With GGA-PBEsol, we obtain for CuNi3V4O14 (P1) (remark: doubtful) a magnetic moment of 0.2 μB/atom.
Calculations on a neutral Pt vacancy defect (VPt) in intermetallic WPt12 (Im-3, No. 204) (supercell size: 26 atoms, chemical potential limit: W-rich) with HSE06 (remark: doubtful: it includes the strain energy of another functional's geometry) yield a formation energy of 1.2 eV.
Calculations on the (110) surface of NiMoO4 (Cmcm) (4.7 Å film) with r²SCAN yield a calculated band gap of 1.3 eV. Measurements on bulk NiMoO4 (C2/m) find an optical gap of 2.81 eV (powder, UV-Vis diffuse reflectance).
With HSE06, we obtain for the (010) surface of TiW3 (Immm) (4.4 Å film) a density of states within about 0.2 eV of the Fermi level of 0.793 states/eV per atom.
With r²SCAN, we obtain for Cd at the Tl position (CdTl) (6-fold site) in NaAgTl2F6 (sodium silver thallium fluoride) (R3, No. 146) (site fraction 1/6) (remark: doubtful) a calculated widest gap near the Fermi level of 1.707 eV.
With vdW-DF2, we obtain for the (100) facet of K2NaNbO4 (potassium sodium niobium oxide) (I-4, No. 82) (slab thickness = 5.7 Å) an electron affinity of 0.8 eV.
With optPBE-vdW, we obtain for S at the As position (SAs) in ordered In0.75Al0.25As0.25Sb0.75 (Amm2, No. 38) (site fraction 1/4) a calculated gap between filled and empty levels of 0.000 eV.
With HSE06, we obtain for the (110) facet of molybdenum hemicarbide (Mo2C) (Pnnm, No. 58) (slab thickness = 10.4 Å) a density of states within about 0.2 eV of the Fermi level of 0.456 states/eV per atom.